DFT results

* La3Sb2Se [P-3m1, #164]: r²SCAN+rVV10 states at Fermi level with spin-orbit coupling 0.34 per eV per atom
* Hf-Zn-Al compound Hf3Zn7Al2 [R-3m, #166]: r2SCAN states at Fermi level with spin-orbit coupling 0.36 per eV per atom, cohesive energy with spin-orbit coupling 3.21 eV/atom
* Hf-Zr-Al compound HfZr3Al8 [R3m, #160]: r2SCAN states at Fermi level with spin-orbit coupling 0.20 per eV per atom, cohesive energy with spin-orbit coupling 4.87 eV/atom
* W-Ni-Ga compound WNi9Ga2 [P4/mmm, #123]: r2SCAN states at Fermi level with spin-orbit coupling 0.27 per eV per atom
* Hf-Co-In compound Hf6CoIn2 [P-62m, #189]: r2SCAN states at Fermi level with spin-orbit coupling 0.98 per eV per atom
* MgPt3Si [Cm]: r2SCAN states at Fermi level with spin-orbit coupling 0.27 per eV per atom, cohesive energy with spin-orbit coupling 5.06 eV/atom
* Pt-Cu-Ag compound PtCu6Ag [P4/mmm, #123]: r2SCAN states at Fermi level with spin-orbit coupling 0.24 per eV per atom
* chromium platinum boride Cr3PtB3 [Cmcm, #63]: r2SCAN states at Fermi level with spin-orbit coupling 0.33 per eV per atom, cohesive energy with spin-orbit coupling 5.17 eV/atom
* La-Mg-Pt-Au compound LaMg2PtAu [I4mm, #107]: r2SCAN states at Fermi level with spin-orbit coupling 0.54 per eV per atom
* chromium tin selenide CrSn3Se6 [R3, #146]: r²SCAN+rVV10 states at Fermi level with spin-orbit coupling 0.35 per eV per atom
* barium calcium telluride Ba2CaTe2 [P4/mbm, #127]: r²SCAN+rVV10 states at Fermi level with spin-orbit coupling 0.14 per eV per atom
* Pt-Cu-Zn compound Pt5Cu4Zn [P4/mmm, #123]: r2SCAN states at Fermi level with spin-orbit coupling 0.57 per eV per atom, cohesive energy with spin-orbit coupling 4.52 eV/atom
* Ba2NiPt6P [R-3m]: r2SCAN states at Fermi level with spin-orbit coupling 0.45 per eV per atom
* Sc4Pt2AuZn [R-3m]: r2SCAN states at Fermi level with spin-orbit coupling 0.63 per eV per atom
* Mg4CuAu5 [P4/mmm]: r2SCAN states at Fermi level with spin-orbit coupling 0.25 per eV per atom
* Ba-Pt-Au compound Ba12Pt2Au5 [C2/m, #12]: r2SCAN states at Fermi level with spin-orbit coupling 0.73 per eV per atom
* Sr2InSn6 [Immm]: r2SCAN states at Fermi level with spin-orbit coupling 0.38 per eV per atom
* Ba-Au-Sn compound BaAu6Sn2 [P4/mmm, #123]: r2SCAN states at Fermi level with spin-orbit coupling 0.27 per eV per atom
* Ni-Zn-Sn compound Ni9ZnSn2 [P4/mmm, #123]: r2SCAN states at Fermi level with spin-orbit coupling 0.63 per eV per atom
* Ti4Rh4Pt5 [I4/m]: r2SCAN states at Fermi level with spin-orbit coupling 0.53 per eV per atom, cohesive energy with spin-orbit coupling 5.85 eV/atom
* Ca-Pt-Sn compound CaPt5Sn2 [Immm, #71]: r2SCAN states at Fermi level with spin-orbit coupling 0.40 per eV per atom
* barium platinum germanide Ba3Pt4Ge4 [Immm, #71]: r2SCAN states at Fermi level with spin-orbit coupling 0.51 per eV per atom
* PdPoI2 [P21/m, #11]: r²SCAN+rVV10 states at Fermi level with spin-orbit coupling 0.018 per eV per atom
* cesium lithium plutonium chloride Cs3LiPu2Cl9 [P-3m1, #164]: r²SCAN+rVV10 states at Fermi level with spin-orbit coupling 0.38 per eV per atom
* Hf3Pd4As4 [Pm]: r2SCAN states at Fermi level with spin-orbit coupling 0.08 per eV per atom
* Rh-Pt-Zn compound Rh5Pt6Zn [Immm, #71]: r2SCAN states at Fermi level with spin-orbit coupling 1.26 per eV per atom, cohesive energy with spin-orbit coupling 5.01 eV/atom
* Hf3ZrSb2As2 [P3m1, #156]: r2SCAN states at Fermi level with spin-orbit coupling 0.24 per eV per atom
* Y-Co-Ir compound Y4CoIr [C2/c, #15]: r2SCAN states at Fermi level with spin-orbit coupling 0.59 per eV per atom, cohesive energy with spin-orbit coupling 4.93 eV/atom
* CrFePt2 [I-4m2]: r2SCAN states at Fermi level with spin-orbit coupling 0.67 per eV per atom, cohesive energy with spin-orbit coupling 4.91 eV/atom
* Cu-Ag-Au compound Cu2AgAu2 [P4/mbm, #127]: r2SCAN states at Fermi level with spin-orbit coupling 0.29 per eV per atom
* Pd2PtBi [P4/mmm]: r2SCAN states at Fermi level with spin-orbit coupling 0.90 per eV per atom
* MnAuSb [F-43m]: r2SCAN states at Fermi level with spin-orbit coupling 0.06 per eV per atom